Simulation summary

Formula & Symmetry & Case & Theory & Work function [eV] \\
\hline
LiTl & Pm-3m & (110) surface, 21.7 Å film & DFT-HSE06 & 3.52 \\
intermetallic TaW$_{4}$(100) surface & I4/m, No. 87 & 17.8-Å-thick slab & MGGAC & 4.45 \\